Simulation summary

When monoclinic GeSi4Sn3 (space group No. 6) is calculated with PET-MAD-S 1.6 (machine-learned potential), the energy of formation is 0.13 eV per atom.

When a neutral Ga vacancy (V_Ga) in orthorhombic AlGaTi2 (space group No. 47) (32-atom cell) is calculated with DFT-PBE, the mean outward shift of the defect site's first shell of neighbours is -0.004 Å and the largest shift of a host atom is 0.041 Å.